crystal, symmetry, system, theory, result
MoReS4, -, atomically thin sheet, WC, average DOS within approximately ±0.2 eV of the Fermi level 0.513 states/eV per atom
trigonal ordered Sc0.5Al0.5N, P3m1, -, HSE06, calculated bandgap energy 4.39 eV